Computed values

AlN, vanadium at the Al position by DD-RSH-CAM -> distance from the V atom to its nearest neighbour, N (charge -1) 2.06 Å, displacement of the V atom from the lattice site (charge -1) 0.07 Å